Computed values

compound  space group  method  phonon energy at which the cumulative resistivity at 77 K reaches 50% of its total [meV]
indium monotelluride (InTe)  Fm-3m, No. 225  PBEsol with spin–orbit coupling  8.7
YZn5  P6/mmm, No. 191  r2SCAN  11